First-principles data

When Cs2AgGaF6 (space group No. 225) is calculated with GGA-PBEsol, the volume is 17 Å³/atom.

We ran AM05 on YMgRh2Ge2 (space group P-3m1) and found that its volume is 17 Å³/atom.

We ran r2SCAN+rVV10 on Ti5Ru3 (space group No. 123) and found that its volume is 15 Å³/atom.

When Ba4ZnAu (space group No. 123) is calculated with WC, the volume is 37 Å³/atom.